HSE06 on r2SCAN geometries gives a Zn atom (bonded to 4 O; 3.47 Å from the defect) at interstitial H (charge +1; as a hydroxyl; nearest metals Ga at 2.4 Å, Ga at 2.5 Å, Zn at 2.5 Å, Ga at 2.6 Å and Ga at 3.4 Å) in amorphous GaZnO_x (Ga/Zn = 2/1) (remark: such values missed their lab check; a learned potential made the glass; includes a lasting rearrangement of the glass; the sign means little, as η is near 1) a quadrupole coupling C_Q of ⁶⁷Zn of -26.6 MHz.

harmonic transition-state theory on RPBE//rev-vdW-DF2 gives Cl transfer to the surface (Nb(CH3)3Cl2* → Nb(CH3)3Cl* + Cl*) on the Si-terminated NbSi2(10-12) slab with a preadsorbed I layer of 5.2 atoms nm⁻² (A = 1.53 nm²) (remark: the surface itself rearranges; the layer rearranges into a higher form than its reference, and a lower one may exist; may be too fast, as any rise to the separated fragments isn't counted) a log10 of the reaction probability per collision from the gas (300 °C, if the layer doesn't block it) of -44.6.

HSE06 on r2SCAN+rVV10 geometries predicts that polar orthorhombic (Pca21) HfO2 with Y on 6.25% of the cation sites and compensating vacancies on 1.56% of the O sites ((111) film at -1% biaxial strain, one quasi-random Hf30Y2O63 cell, uniform polarization reversal with oxygen crossing the cation planes, through Pbcm) has a theoretical band gap (at the transition state) of 4.84 eV.

LAK ΔSCF on r2SCAN geometries predicts that the metal atom (of those within 4 Å) whose 1s level changes most at an O vacancy (charge +2) in amorphous InZnO_x (In/Zn = 2/1) (remark: not checked against measurements; a learned potential made the glass; some sites aren't minima in HSE06; some sites include a lasting rearrangement of the glass) has a scatter (1σ) of the core-level In 3d binding-energy shift (over 24 sites where that is In) of 0.23 eV.

HSE06 gives a gallium monovacancy paired with a selenium-for-arsenic substitution in cubic GaAs (charge 0, spin 1, about Cs symmetry, nucleus: As with 4 Ga at 2.45 to 2.47 Å, 4.06 Å from the atom with the most spin, mean of 2 alike) (remark: the ground state is unsure; the isotropic part lacks core polarization; in a test radical the isotropic part was over 25% off the all-electron value) an isotropic ⁷⁵As hyperfine coupling a of 7.77 MHz and an axial ⁷⁵As hyperfine coupling b (A∥ = a + 2b) of 8.24 MHz.

PBEsol on r2SCAN geometries predicts that a substitutional iridium dopant in Zr (#194) (remark: not checked against measurements) has a solution energy (against bulk Ir) of -0.59 eV.

DD-PBE0 on HSE06 geometries gives a technetium-for-germanium substitution in rutile GeO2 (#136) (charge 0, spin 3/2, about D2h symmetry, nucleus: Ge with 6 O at 1.86 to 1.92 Å, 2.92 Å from the atom with the most spin, mean of 2 alike) a quadrupole coupling eQVzz/h of ⁷³Ge of -21.1 MHz and a net spin on the atom (in its Voronoi cell) of 0.010 electrons.

DD-PBE0 on HSE06 geometries predicts that rhodium in an interstitial position in β-Si3N4 (#176) (charge +2, spin 1/2, about Ci symmetry, nucleus: Rh with 6 N at 2.29 to 2.49 Å, part of the defect and with the most spin) has a net spin on the atom (in its Voronoi cell) of 0.783 electrons.

LC-ωPBE-D3(BJ)/SMD//B3LYP-D4 predicts that N(CH3)4⁺-assisted Si–Ge cleavage by aqueous OH⁻ in the SiH2(OH)-GeH3 model of SiGe (3 additional explicit water molecules, 1 M preassociated etchant, associative pathway) (remark: this method missed its lab check) has a Gibbs energy of the product complex relative to the separated reactants (25 °C) of -90.7 kJ/mol.

r2SCAN+rVV10 predicts that a neutral O atom on C's site in hydrogen-terminated 4H-SiC(11-20) surface (simulation cell of area 1.07 nm²) (remark: includes a rearrangement of the surface) has a change in the cell's outward dipole (with O in the top atomic layer, from the slab with O in the fifth atomic layer) of 0.16 e Å, a change in the cell's outward dipole (with O in the second atomic layer, from the slab with O in the fifth atomic layer) of 0.05 e Å and a change in the cell's outward dipole (with O in the fourth atomic layer, from the slab with O in the fifth atomic layer) of -0.07 e Å.

RPBE at r2SCAN's lattice predicts that a zirconium-for-aluminum substitution paired with an oxygen-for-nitrogen substitution in w-AlN (Cs-symmetric defect, net charge -1) has a mean distance from O to 2 Al neighbours (for the defect's O) of 1.784 Å.

BEEF-vdW on rev-vdW-DF2 geometries gives an ordered monolayer of the phosphonic acid C12H27O3P (R-PO(OH)2 → RPO3H* + H*, R = dodecyl, H* on a surface anion) on bare monoclinic ZrO2(001) (remark: not checked against measurements; the surface may rebuild to a lower form; a small difference, which magnifies errors; at one density or more, includes a rearrangement of the surface; at one density or more, protons moved, so the layer isn't quite the equation's product) a reaction energy per added molecule (on going from 2.48 to 3.73 per nm², negative if favourable) of -2.9 eV.

HSE06 ΔSCF on r2SCAN geometries predicts that an yttrium-for-zirconium substitution paired with a fluorine-for-oxygen substitution in ordered Hf0.5Zr0.5O2 (#7) (polar orthorhombic phase, Hf and Zr in alternate (001) planes, charge 0, on the O site with 2 Zr at 2.04 to 2.16 Å and 1 Hf at 2.13 Å, atom: Hf with 6 O at 2.03 to 2.25 Å and 1 F at 2.17 Å, 2.2 Å from the defect) (remark: such values missed their lab check, which had only other elements; the frozen core may make Hf's shifts 10 to 20% too large) has a core-level Hf 4f binding-energy shift (relative to the perfect crystal) of 0.20 eV.

RPBE on r2SCAN geometries gives iridium diffusion via vacancies in TiSi2 (#70) (from substitutional Ir on the Si sublattice plus an Si vacancy, the most stable pair having Ir on an Ti site, lattice parameters a < b < c) (remark: not checked against measurements; the host rearranges differently round the pair and the lone vacancy) a solute-vacancy binding energy (positive if they attract) of 1.14 eV.

RPBE//rev-vdW-DF2 gives the reaction acac* + HCOOH* → Hacac* + HCOO* on Ir(100) (Hacac: acetylacetone (enol), acac: acetylacetonate) (remark: the barrier may be too low, as DFT didn't follow the whole path; a lower minimum lies just before the saddle) an activation barrier from the separately adsorbed reactants of 0.53 eV.

DD-r2SCAN gives hydrogen in an interstitial position in zinc blende AlAs (#216) (total magnetic moment 0 μB for q = +1 and 1 μB for q = 0) (remark: one charge is never the lowest (negative U); such values missed their lab check) a vertical emission energy if radiative (electron capture at charge +1) of 0.21 eV and a vertical photoionization energy (hole release from charge +1) of 2.14 eV.